Calculated properties

AlGaCu2La (I-4m2) by r²SCAN → ε′(633 nm) -4.0, imaginary part of the dielectric function at 633 nm 17